First-principles data

Within DFT-PBEsol, a (11-20)-oriented ZrFeSb surface in P6_3mc (4.3 Å film) is found to have a vacuum work function of 4.2 eV.
Within DFT (LDA), a (001)-oriented TiVO4 surface in Pmma (9.4 Å film) is found to have a vacuum work function of 4.7 eV.
Within r2SCAN+rVV10, a (001)-oriented MoCoNi2 surface in Cmcm (8.3 Å film) is found to have a vacuum work function of 5.2 eV.
Within DFT-r2SCAN, a (101)-oriented Co2Pt3Cu surface in P4/mmm (10.4 Å film) is found to have a vacuum work function of 4.7 eV.
Within DFT-PBEsol, the (110) surface of Pt3Pd2 in I4/mmm (3.9 Å film) is found to have a vacuum work function of 5.6 eV.
a (110)-oriented CrIrGa2 surface in Fm-3m (8.5 Å film) was studied in DFT-r2SCAN, where its vacuum work function equals 4.9 eV.
a (110)-oriented Sr4YTe5 surface in I4/m (21.7 Å film) was studied in MS0, where its vacuum work function equals 1.9 eV.
Within DFT-HSE06, a (111)-oriented Hf2Ru6C surface in Fm-3m (9.1 Å film) is found to have a vacuum work function of 4.6 eV.
Within DFT-r2SCAN, the (0001) surface of Rh2Ni3 in R-3m (10.3 Å film) is found to have a vacuum work function of 4.7 eV.
A (010) slab of Co2Ni3As2 (about 11 Å thick (on the ordered crystal's own axes), with Fe for the outermost Co) was studied in DFT-r2SCAN (remark: doubtful), where its vacuum work function equals 4.0 eV.
Within DFT-PBEsol, a (100)-oriented PtPdZn4 surface in C2/m (12.2 Å film) is found to have a vacuum work function of 4.0 eV.
Within DFT-PBEsol, a (110)-oriented FePt5Zn4 surface in P4/mmm (6.0 Å film) is found to have a vacuum work function of 4.9 eV.
The (110) surface of FePtCu2 in P4mm (3.8 Å film) was studied in DFT (LDA), where its vacuum work function equals 5.2 eV.
a (110)-oriented Fe2CuAl3 surface in P4/mmm (4.1 Å film) was studied in DFT-HSE06 (remark: doubtful), where its vacuum work function equals 4.4 eV.
Within DFT-HSE06, the (10-11) surface of Ca4S3 in R-3m (10.2 Å film) (remark: doubtful) is found to have a vacuum work function of 3.8 eV.
a (100)-oriented FeIr2Ni surface in I-4m2 (5.5 Å film) was studied in DFT-HSE06 (remark: doubtful), where its vacuum work function equals 4.7 eV.
a (110)-oriented MgIr2In surface in Fm-3m (11.1 Å film) was studied in DFT-PBEsol, where its vacuum work function equals 4.7 eV.
Within DFT-PBEsol, the (11-20) surface of RuRh2 in P-3m1 (5.3 Å film) is found to have a vacuum work function of 4.8 eV.
Within DFT-PBEsol, the (110) surface of BaCaAu2 in Fm-3m (8.0 Å film) is found to have a vacuum work function of 2.6 eV.
a (001)-oriented Sc3Au2Ga4 surface in C2/m (7.3 Å film) was studied in DFT-HSE06, where its vacuum work function equals 4.3 eV.
Within r2SCAN+SOC, a (110)-oriented Hf4VN4 surface in I4/m (9.8 Å film) is found to have a vacuum work function of 2.8 eV.
a (10-11)-oriented Cu7In6 surface in R-3m (13.3 Å film) was studied in r2SCAN+D3(BJ)-ATM, where its vacuum work function equals 4.2 eV.
Within vdW-DF3-opt2, the (0001) surface of IrRh3Cu3 in P63/m (6.5 Å film) is found to have a vacuum work function of 5.4 eV.
Within r2SCAN+SOC, a (001)-oriented Ir5Rh4 surface in I4/mmm (3.8 Å film) is found to have a vacuum work function of 5.3 eV.